Simulation summary

DFT (r2SCAN) predicts that polar o-Hf0.5Zr0.5O2 with 3.12% of the cations replaced by Sr and 1.56% of the O sites left vacant as compensation (on a (111) polar-phase template at +2% epitaxial strain, in its own energetically favored orientation, one Zr16Hf15SrO63 quasirandom configuration) (remark: not checked against measurements) has a shortest pseudocubic lattice parameter of 5.101 angstrom, a pseudocubic lattice parameter bpc, with apc ≤ bpc ≤ cpc of 5.134 angstrom and a largest pseudocubic lattice parameter of 5.323 angstrom.
ωB97X-D3(BJ) gives the transition state of the gas-phase ligand exchange TaH3Cl2 + SiH4 → TaH4Cl + SiH3Cl (singlet path) a distance between the Ta and Cl atoms of the bond being broken of 2.53 angstrom, a bond order (Mayer) of the Ta–Cl bond undergoing cleavage of 0.54, a distance between the Si and H atoms of the bond being broken of 1.63 angstrom, a bond order (Mayer) of the Si–H bond undergoing cleavage of 0.53, an incipient Ta–H bond distance of 1.88 angstrom and a Mayer bond order of the forming Ta-H bond of 0.40.
hybrid DFT (HSE06) predicts that the B_Si–B_C complex in 3C-silicon carbide (3C polytype, charge -1, spin 1/2, about C3v symmetry, nucleus: B with 3 Si at 1.93 Å and 1 B at 2.06 Å, part of the defect and with the most spin) has a ¹¹B nuclear quadrupole coupling eQV_zz/h of 2.57 MHz, a η of 0.00, a net unpaired spin inside the atomic Voronoi polyhedron of 0.378 electrons, a s-orbital spin population in the atom's PAW sphere of 0.019 electrons and a site-projected net spin of p character (PAW sphere) of 0.200 electrons.
RPBE on r2SCAN geometries predicts that interstitial Ta in amorphous Ru72B28 (relaxed from the largest voids, site-averaged) (remark: not checked against measurements; a learned potential made the glass) has a formation energy in the Ta-rich limit (bulk Ta reference) of -0.28 eV.
RPBE//r2SCAN+rVV10 gives the etch step (*CH2)Si(CH3)3 + HF(g) + NH3(g) → *CH3 + NH3(g) + SiF(CH3)3(g) (HF breaking the last Si-C back bond, with NH3 as the proton's relay) on α-cristobalite SiO2(101) with 4.9 single silanols per nm² (1.63 nm² cell) (remark: r2SCAN+rVV10 missed its lab check on barriers; a barrierless path may exist; the saddle covers only part of the step) a forward barrier from the adsorbed state of 2.22 eV, a transition-state energy relative to the separated reactants of 1.19 eV and an energy barrier for the back reaction from the adsorbed product complex of 3.02 eV.
DFT (PBEsol) predicts that perovskite CaTiO3 with 1 Ca replaced by La and 1 Ti by Sc in a supercell of 8 formula units (single SQS, zero stress, space group P1, pseudocubic axes with a ≤ b ≤ c) (remark: not checked against measurements) has a unit-cell edge length a of 3.827 angstrom, a b of 3.841 angstrom, a c-axis length of 3.844 angstrom and a formula-unit volume of 56.50 Å3.
r2SCAN on HSE06 geometries gives Mg on Zr's site next to Ti on Zr's site in monoclinic ZrO2 (P21/c) (charge -1, spin 1/2, about C1 symmetry, nucleus: Zr with 7 O at 2.06 to 2.26 Å, 2.26 Å from the atom with the most spin) (remark: this charge is never the stable one) a quadrupole interaction constant eQV_zz/h for zirconium-91 of -30.8 MHz and a net unpaired spin inside the atomic Voronoi polyhedron of -0.013 electrons.
r2SCAN ΔSCF on HSE06 geometries gives an O atom (bonded to 1 H at 1.01 Å, 1 Ga at 1.89 Å and 1 In at 2.19 Å; bonded to the added H; 4.7 Å into the amorphous InGaZnO4 from the interface) at Al on Ga's site with added H (charge +1; 6.3 Å into the amorphous InGaZnO4 from the interface) in a stack of model 2 of an amorphous SiO2 film on amorphous InGaZnO4 (remark: atoms' shifts narrowly missed their lab check; one small model of the interface; includes a wider rearrangement of the stack) an O 1s CLS vs. the same atom with the defect absent of 1.77 eV.
DD-PBE0 on HSE06 geometries gives Au_Ga in gallium nitride (GaN) (charge -1, spin 1/2, about C3v symmetry, nucleus: Ga with 4 N at 1.88 to 1.96 Å, 3.21 Å from the atom with the most spin, mean of 6 alike) a ⁶⁹Ga nuclear quadrupole coupling eQV_zz/h of -17.2 MHz and a net unpaired spin inside the atomic Voronoi polyhedron of -0.001 electrons.
DFT (r2SCAN) gives a Ga atom (bonded to 4 O; 3.01 Å from the defect) at interstitial H (charge +1; as a hydroxyl; nearest metals Ga at 2.3 Å, Ga at 2.4 Å, Ga at 2.7 Å, Ga at 2.7 Å and Ga at 3.0 Å) in glassy Ga2O3 (remark: not checked against measurements; a learned potential made the glass; without the cell's charged background, about 0.2 eV higher per unit of positive charge; with the core hole its sign may differ) an initial-state Ga 1s core-level binding energy shift relative to the Ga average in the defect-free film of 0.17 eV and a Ga 1s binding energy shift in the initial-state approximation, relative to the same atom without the defect of 0.10 eV.
B2GP-PLYP-D3(BJ)//ωB97X-D3(BJ) gives gas-phase DI of M = Sc(iPr)Cl2, e⁻ + M → ScCl2 + iPr⁺ + 2 e⁻ (remark: not checked against measurements) a thermochemical threshold at 0 K of 10.17 eV.
PBEsol on r2SCAN geometries predicts that Mo migration by the vacancy mechanism in V2N (P-31m) (on V's site, paired with a vacancy of V) (remark: the same calculation in r2SCAN missed its lab check; a lower path may be missing) has an activation energy for diffusion with a frozen-in vacancy concentration of 2.51 eV.
LAK on r2SCAN geometries gives an O atom (bonded to 1 In and 2 Ga; 2.91 Å from the defect) at an O vacancy holding one H (charge +1; as H on metal; the missing O was bonded to 1 In and 2 Ga; nearest metals Ga at 1.8 Å, Ga at 1.9 Å, In at 2.1 Å, Ga at 3.0 Å and Ga at 3.3 Å) in amorphous In-Ga oxide (In:Ga = 1:2) (remark: such values missed their lab check; a learned potential made the glass) a nuclear quadrupole coupling constant C_Q of ¹⁷O of 5.77 MHz.
HSE06 on r2SCAN geometries gives InAlP2 (P-4m2) containing 1.4×10²¹ Sn atoms/cm³ in place of 12.5% of the Al atoms (ordered alloy, periodic dopants in charge state q = 0, undoped lattice parameters from r2SCAN, w/o SOC) (remark: not checked against measurements; its carriers are neither clearly free nor bound) a calculated centre of gravity of the majority-spin impurity band in the band gap above the top of the valence band of 2.01 eV, a calculated lower edge of the majority-spin in-gap impurity band relative to the VBM of 1.70 eV, a calculated upper edge of the majority-spin impurity band in the gap, measured from the valence band maximum of 2.10 eV, a degree of filling of the spin-majority impurity band in the forbidden gap of 100 %, a weight of the majority-spin in-gap impurity states on the Sn site of 31 % and an in-gap IB weight on the NN atoms of Sn (majority spin, ↑) of 44 %.
PBEsol ΔSCF on r2SCAN geometries gives the H_i–Hf_Y complex in cubic yttrium oxide (charge 0, on the Y site with 6 O at 2.28 Å, atom: O with 1 Hf at 2.14 Å and 3 Y at 2.28 to 2.37 Å, 2.1 Å from the defect) (remark: such values missed their lab check) a ΔEB(O 1s) relative to the perfect crystal of 0.33 eV.
RPBE//rev-vdW-DF2 predicts that the reaction AlH3(N(CH3)3)* → AlH3* + N(CH3)3* on Mo(110) precovered with 2.3 acac per nm² (1.75 nm² cell, acac: acetylacetonate) (remark: it may split as it lands; the layer has a lower arrangement that the search missed; only an estimate, as no saddle converged) has an activation energy from the adsorbed reactant of 0.71 eV.
harmonic transition-state theory on r2SCAN+rVV10//rev-vdW-DF2 predicts that the step Rh(CH2CHCH2)3* + H* → Rh(CH2CHCH2)2* + CH3CHCH2* on Rh(211) with a preadsorbed H coverage of 11.2 nm⁻² (periodic surface cell of 1.78 square nanometres) (remark: the same calculation in rev-vdW-DF2 missed its lab check on clean surfaces' barriers; a lower path, on which other bonds change too, may exist; the barrier may be too low, as DFT didn't follow the whole path; the slab's lower magnetic state isn't used; may be too fast, as any rise to the separated fragments isn't counted) has a log10 of the forward rate constant in s⁻¹ at 200 °C, per site at unit coverages of 7.6, a log10 of the forward rate constant in s⁻¹ at 300 °C, per site at unit coverages of 8.8 and a log10 of the forward rate constant in s⁻¹ at 400 °C, per site at unit coverages of 9.6.
rev-vdW-DF2//r2SCAN+rVV10 gives the reaction OH* + EtOH → OEt* + H2O (surface group's replacement) on hydroxylated (001) surface of anatase TiO2, bearing 4.7 terminal OH groups per square nanometre (1.28 nm² simulation cell) (remark: not checked against measurements) an Ea (relative to the adsorbed state) of 0.53 eV, a transition-state energy relative to the separated reactants of -0.28 eV, a reverse barrier height with respect to the products in their adsorbed state of 0.15 eV and an effective energy barrier including the desorption step (largest climb from any state to any later state) of 0.58 eV.
LAK on r2SCAN geometries gives a Ga atom (bonded to 5 O at 1.87 to 2.12 Å) in amorphous ternary oxide containing gallium and zinc in a mole ratio of 5 to 1 (no defects, quench #5) (remark: such values missed their lab check; a learned potential made the glass) a ⁷¹Ga NMR quadrupolar coupling parameter C_Q of -14.2 MHz.
DFT (r2SCAN) gives substitutionally W-doped MgZnO2 (Pmc21, 12.5% of Mg sites, 2.6×10²¹ cm⁻³) (ordered alloy, periodic array of neutral dopants, at the undoped r2SCAN lattice, site symmetry m) (remark: not checked against measurements; the host is distorted throughout the cell) an average first-shell distance around tungsten of 2.002 angstrom, a length of the shortest bond to tungsten of 1.906 angstrom, a longest W nearest-neighbor bond length of 2.261 angstrom, a displacement Δr of W relative to the host lattice site of 0.32 angstrom, a M_tot per dopant of 2 μ_B and an average nearest-neighbor distance of the replaced atom in the undoped crystal of 1.964 angstrom.
optB88-vdW//rev-vdW-DF2 gives the reaction Co(Me-amd)2* → Co(CH3NC(CH2)NCH3)(Me-amd)* + H* on Si-terminated CoSi2(111) precovered with 5.4 CH3 per nm² (1.49 nm² cell, Me-amd: N,N'-dimethylacetamidinate) (remark: the same calculation in rev-vdW-DF2 missed its lab check on clean surfaces' barriers; the surface itself rearranges) an ETS relative to the gas-phase reactant of -1.63 eV and a ΔΔE_TS (covered − clean, each vs. gas phase) of 1.65 eV.
r2SCAN ΔSCF predicts that an O atom (neighbours In at 2.12 Å (which has 6 O), In at 2.14 Å (5 O), In at 2.17 Å (6 O), In at 2.29 Å (6 O)) in amorphous 4:1:1 indium-gallium-zinc oxide (no defects, quench #5) (remark: not checked against measurements; a learned potential made the glass) has an O 1s core-level binding energy shift relative to the O average in the defect-free film of 0.13 eV.
r2SCAN+rVV10 gives the etch step Br2(g) → 2 Br (each on 1 Cu), with the surface's Cu-Cu formed, and Cu-Cu and Cu-Cu parted (Br2 breaking its Br-Br bond) on adsorbate-free Cu2O(111) (lateral cell size: 1.24 nm²) (remark: not checked against measurements; the surface is metastable, as it has a lower form) an E(product) − E(separated reactants) of -3.97 eV.
rev-vdW-DF2 predicts that HCOO adsorbed on Ru(10-15) precovered with 1.8 (Cp) per nm² (1.69 nm² cell) (remark: this method missed its lab check on clean surfaces) has a ΔEf (vs. H2O(g), CH4(g), H2(g)) of -0.11 eV.